Computed values

At the PET-OMAD-S (machine-learned potential) level, As substituting for C in CSi5 (space group C2/m) (1 in 6) shows a substitutional energy of -0.34 eV.

According to r2SCAN+D3(BJ), La substituting for Th in ThGeO4 (space group I41/amd) (1 in 6) (remark: doubtful: it includes the strain energy of another functional's geometry) has a substitutional energy of 4.02 eV.

At the PET-MAD-S 1.6 (machine-learned potential) level, Bi substituting for Te in PtSTe (space group P3m1) (1 in 9) (remark: doubtful: it relaxed to a cell whose proportions differ from the given one's by over 8%) shows a substitutional energy of -0.13 eV.

According to r2SCAN+rVV10, the Sb$_{\mathrm{Se}}$ defect in hexagonal WSeTe (space group P6$_3$mc) (1 of 8 replaced) (remark: doubtful: it includes the strain energy of another functional's geometry) has a substitutional energy of 2.11 eV.

According to r2SCAN+rVV10, the Hf$_{\mathrm{Sb}}$ defect in hexagonal GST (1 of 8 replaced) has a substitutional energy of -1.61 eV.

According to PET-OMat-S (machine-learned potential), the In$_{\mathrm{Mg}}$ defect in tetragonal ordered Mg$_{0.5}$Zn$_{0.5}$O (space group P4/mmm) (1 of 8 replaced) has a substitutional energy of 4.35 eV.

According to PBE+D3(BJ), the Nb$_{\mathrm{W}}$ defect (site 2 of 3) in orthorhombic ordered W$_{0.75}$Mo$_{0.25}$S$_2$ (space group Pmm2) (1 of 6 replaced) has a substitutional energy of -0.67 eV.

At the SevenNet-0 (machine-learned potential) level, P substituting for O (site 3 of 4) in CsHSO4 (space group P21/c) (1 in 16) shows a substitutional energy of 4.47 eV.

At the MACE-MPA-0 (machine-learned potential) level, Ag substituting for Pt in L12 TiPt3 (space group Pm-3m) (1 in 24) shows a substitutional energy of 1.55 eV.

At the DFT (PBEsol) level, In substituting for Sb in rock-salt SnSb (space group Fm-3m) (1 in 16) shows a substitutional energy of 0.20 eV.

At the DFT (PBEsol) level, the S$_{\mathrm{N}}$ defect in rhombohedral Zr$_2$CN (space group R$\bar{3}$m) (1 of 7 replaced) shows a substitutional energy of 1.64 eV.

According to DFT (PBE), the Li$_{\mathrm{Zn}}$ defect (site 2 of 3) in rhombohedral ordered Cd$_{0.25}$Zn$_{0.75}$O (space group R3m) (1 of 12 replaced) has a substitutional energy of 0.46 eV.

At the vdW-DF-cx level, Cs substituting for Ba in rhombohedral BaTiO3 (space group R3m) (under -1.6% of biaxial strain in the (0001) plane, 1 in 7) (remark: doubtful: it includes the strain energy of another functional's geometry) shows a substitutional energy of 5.50 eV.

According to DFT-LDA, the N$_{\mathrm{S}}$ defect (next to 2 Nb and 1 Ti) in orthorhombic NbTiS$_4$ (space group Cmmm) (1 of 16 replaced) (remark: doubtful: it includes the strain energy of another functional's geometry) has a substitutional energy of 0.47 eV.

At the DFT (PBEsol) level, the C$_{\mathrm{N}}$ defect (site 2 of 3) in rhombohedral Sc$_4$YN$_5$ (space group R$\bar{3}$m) (1 of 15 replaced) (remark: doubtful: it includes the strain energy of another functional's geometry) shows a substitutional energy of 4.46 eV.

According to DFT (PBE), the Ge$_{\mathrm{N}}$ defect (next to 5 Sc and 1 Y) in orthorhombic Sc$_2$YN$_3$ (space group Cmcm) (1 of 12 replaced) has a substitutional energy of 5.36 eV.

According to DFT (PBEsol), the Ge$_{\mathrm{Ga}}$ defect in tetragonal ordered In$_{0.75}$Ga$_{0.25}$Te (space group I$\bar{4}$2m) (1 of 4 replaced) has a substitutional energy of 0.81 eV.

According to DFT (PBE), the Mg$_{\mathrm{Cu}}$ defect in tetragonal GaCd$_2$CuS$_4$ (space group I$\bar{4}$2m) (1 of 5 replaced) has a substitutional energy of -1.12 eV.

At the MACE-MPA-0 (machine-learned potential) level, the Ge$_{\mathrm{Ga}}$ defect (next to 4 As) in trigonal GaInPAs (space group P3m1) (1 of 9 replaced) shows a substitutional energy of 0.98 eV.

At the PBE+D3(BJ) level, the As$_{\mathrm{P}}$ defect in orthorhombic phosphorus (space group Cmce) (1 of 24 replaced) shows a substitutional energy of 0.18 eV.

According to PET-OMat-S (machine-learned potential), Pd substituting for Cu in CoCu (space group P63/mmc) (1 in 18) has a substitutional energy of -0.14 eV.

At the LAK level, the O$_{\mathrm{N}}$ defect (site 2 of 4) in trigonal AlGa$_5$N$_4$As$_2$ (space group P3m1) (1 of 12 replaced) (remark: doubtful: it includes the strain energy of another functional's geometry) shows a substitutional energy of -1.29 eV.

According to DFT (PBE), the Na$_{\mathrm{Sr}}$ defect in rhombohedral FeLaSr$_2$O$_6$ (space group R$\bar{3}$) (1 of 6 replaced) has a substitutional energy of 4.09 eV.

At the PBE+D3(BJ) level, the P$_{\mathrm{Se}}$ defect in 2H-tungsten diselenide (space group P6$_3$/mmc) (1 of 16 replaced) shows a substitutional energy of 1.14 eV.